DFT results

Compound & Space group & System & Theory & Mean separation of the defect's silicon atom from 3 neighbouring oxygen atoms [Å] \\
\hline
monoclinic HfO2 & P21/c & Si on Hf's site next to Zr on Hf's site, charge -1, C1 symmetry & RPBE at r2SCAN's lattice & 1.705 \\